First-principles data

Formula & Symmetry & System & Theory & Remark & Result \\
\hline
tetragonal TiAlN$_{2}$ & I4$_{1}$/amd, No. 141 & beryllium-for-titanium substitution, ordered phase of the alloy & r²SCAN & - & QTAIM atomic charge q(Be) 1.75 e; local magnetic moment on Be 0 μB; V$_{rel}$ -3.5 Å3; nearest Be–N separation 1.81 Å \\
MgO & Fm-3m & N on O's site next to Ti on Mg's site, charge -1, spin 1, about C2 symmetry, nucleus: Mg with 1 N at 2.07 Å and 5 O at 2.13 to 2.15 Å, 2.93 Å from the atom with the most spin, mean of 2 alike & HSE06 & - & ²⁵Mg NQCC -8.79 MHz; EFG asymmetry parameter η 0.04; N↑ − N↓ in the atom's Voronoi cell 0.007 electrons; atomic d spin population ρ$_{d}$ (PAW sphere) 0.001 electrons \\
α-cristobalite SiO$_{2}$(101) surface with 4.9 single silanol groups per nm² & - & Fe atom (in CHFeO2; bonded to 2 O, and to 2 O of the surface) of the adsorbed product of the step O-Fe(C5H5)* + HCOOH → O-Fe(O2CH)* + CpH (earlier: FeCp2 binds at O-H and loses Cp as CpH), θ = 0.61 nm⁻² & PBEsol ΔSCF on r2SCAN+rVV10 geometries & not checked against measurements; the product may have lower forms; less sure, as electrons probably drifted into a level that the hole pulls down; about the mean of a spin-split line; functionals disagree widely; less sure for a transition metal in a compound & core-level Fe 2p3/2 binding-energy shift (relative to Fe bonded to 10 C in gaseous FeCp2) 2.09 eV \\
a-Na$_{2}$Si$_{2}$O$_{5}$ & - & one He atom, at rest in the lowest-energy site of one cell, centered 2.71 Å from the nearest atom of the pristine glass, shortest contact He–Na 2.72 Å & r2SCAN+rVV10 & a learned potential made the glass & highest harmonic vibrational wavenumber of the guest in the rigid glass 150 1/cm; 2nd highest harmonic frequency of the guest (host atoms fixed) 110 1/cm; 3rd highest guest harmonic frequency in the frozen-host approximation 80 1/cm \\
bare W(110) & - & surface W atom (bonded to H and 10 W; level with the adsorbate-free surface's top heavy atom; one of 2 alike) beside intact adsorbed Sn(NMe2)4, coverage 0.88 per nm² & RPBE ΔSCF on r2SCAN+rVV10 geometries & its lab check passed, but had no case like this; at best metastable, as a reacted form is lower & BE(W 4f7/2) relative to the Fermi edge with single-line experimental calibration 31.17 eV; E$_{B}$(W 4f7/2) − E$_{B}$(substrate W 4f7/2) -0.22 eV \\
solution equilibrium [In(H$_{2}$O)$_{6}$]^3+ + C$_{6}$H$_{18}$N$_{4}$ <=> [In(C$_{6}$H$_{18}$N$_{4}$)(H$_{2}$O)$_{2}$]^3+ + 4 H$_{2}$O with water as the solvent & - & ligand, in any protonation state: triethylenetetramine & r2SCAN-D4/SMD//B3LYP-D4 with 12 explicit outer waters & the same calculation in ωB97M-V/SMD missed its lab check; the method's mean absolute error on like measurements is 2.9 log units & lg K for complex formation at 25 °C 19.2 \\
I-adsorbed Ru(0001) (θ = 11.9 I/nm², initially adsorbate-free surface) & - & removal of one surface atom as RuI3(g), in-plane supercell area: 0.76 nm2 & rev-vdW-DF2//r2SCAN+rVV10 & not checked against measurements; a rebuilt layer, which a real surface needn't reach; an upper bound & removal energy at the easiest site found, with any ligands taken from the surface 2.18 eV \\
β-Ga2O3 & C2/m & Li on Ga's site next to interstitial H, on the Ga site with 4 O neighbours at a mean 1.84 Å, net spin 2 μB at charge +1 and 1 μB at charge 0 & r²SCAN & such energies were too low in their lab check & vertical emission energy for recombination of a conduction band electron with the defect in charge state +1 1.86 eV \\
diamond cubic Si & Fd-3m & Sb on Si's site next to Zn on Si's site, net spin 1 μB at charge 0 and 0 μB at charge -1 & HSE06 & the carrier changes its orbital on the way; such barriers missed their lab check, and real ones can be far lower & non-radiative electron-capture barrier by Marcus theory, starting from charge state 0 1.11 eV; activation barrier for capture of a hole at charge -1, Marcus model 0.08 eV \\
gas-phase protolysis Hf(N(CH3)2)3Cp + N2H4 → Hf(N(CH3)2)2(NH2NH)Cp + HN(CH3)2 & - & - & PW6B95-D3(BJ)//ωB97X-D3(BJ) & the same calculation in ωB97M-V missed its lab check on activation energies & ΔH‡ (298 K, singlet path, vs. separated reactants) 12.1 kJ/mol \\
bare, unpassivated (111) Cu$_{2}$O & - & surface Cu atom (bonded to O, and to Zn of the adsorbate; 1.2 Å below the adsorbate-free surface's top heavy atom) beside reacted ZnEt2 (split into C2H5Zn (on Cu and O) and C2H5O (with O from the slab, with no bond to the surface)), θ = 0.81 nm⁻² & HSE06 ΔSCF on r2SCAN+rVV10 geometries & its lab check passed, but had no case like this; another termination may be more stable; the surface is metastable, as it has a lower form; includes a rearrangement of the slab; other products may be lower; less sure for a transition metal in a compound & E$_{B}$(Cu 2p3/2) − E$_{B}$(substrate Cu 2p3/2) 0.58 eV \\
near-surface diffusion of F deeper into Al/Co-terminated CoAl(110) & - & adsorbed fluorine at 4.4 atoms per nm² (3 per cell), only the most loosely bound atom leaving the adlayer, from its most favorable surface site to its most favorable site at most 2.15 Å below the surface & r2SCAN+rVV10 + harmonic transition-state theory on rescaled rev-vdW-DF2 geometries and vibrations & not checked against measurements; the slab may have a lower magnetic state & decadic logarithm of the 200 °C rate coefficient in s⁻¹ -40.0; decadic logarithm of the 300 °C rate coefficient in s⁻¹ -30.8; decadic logarithm of the 400 °C rate coefficient in s⁻¹ -24.4 \\
lutetium-doped ZrO$_{2}$ in the polar Pca2_1 phase, Lu on 6.25% of cation sites with compensating V_O on 1.56% of O sites & - & (111) layer under equibiaxial strain of +2%, one Zr$_{30}$Lu$_{2}$O$_{63}$ special quasi-random cell, domain-wall-free switching with interchange of spacer and polar sublayers & r²SCAN & the same calculation in r2SCAN+rVV10 missed its lab check; real films switch at far lower fields & intrinsic switching field from the maximum slope of the energy path, forward 4.5 MV/cm; intrinsic E$_{c}$ from the steepest slope of the path (backward) 3.8 MV/cm \\
Ge(111) with a single hydrogen atom chemisorbed on each first-layer germanium atom & - & etch step (*Ge)GeHCl2 → *GeCl + GeHCl(g) (GeHCl leaving), lateral cell size: 1.25 nm² & transition-state theory on rev-vdW-DF2//r2SCAN+rVV10 & r2SCAN+rVV10 missed its lab check on barriers; a lower path may exist; the products lie above the transition state; the saddle may be that of another motion & common logarithm of the barrier-crossing rate coefficient in s⁻¹ at 25 °C -4.8; common logarithm of the barrier-crossing rate coefficient in s⁻¹ at 250 °C 3.2; common logarithm of the barrier-crossing rate coefficient in s⁻¹ at 600 °C 7.5 \\
pristine Ta(110) & - & Ti atom (in C6H18N3Ti; bonded to 3 N, and to Ta of the surface) of the adsorbed product of the step Ti(NMe2)4 → Ti(NMe2)3* + NMe2*, θ = 0.81 nm⁻² & r2SCAN on r2SCAN+rVV10 geometries & the product may have lower forms & atoms-in-molecules (AIM) charge on Ti in the ground state 1.55 e; Bader charge on Ti in the core-hole state, including the charge of the hole 1.12 e; number of electrons gained by the adsorbate on core-hole formation from Bader analysis, which overestimates the charge transfer 1.24 \\
amorphous In-Ga-Zn-O (In:Ga:Zn = 1:4:1) & - & Ga atom (with a share of the trapped electrons; neighbours O at 1.92 and 2.04 Å; nearest metal Zn at 2.68 Å; 2.22 Å from the defect) at an O vacancy holding one H (charge -1; as H on metal; the missing O was bonded to 1 In, 2 Ga and 1 Zn; nearest metals Zn at 2.1 Å, In at 2.2 Å, Ga at 2.2 Å, Ga at 2.8 Å and Zn at 3.1 Å) & r²SCAN & a learned potential made the glass; it may ionize in a larger cell; metals trap two of the electrons, and in HSE06 such forms are almost never as stable as charge +1 & s-electron gain inside the atomic sphere vs. the same atom with no defect 0.36 \\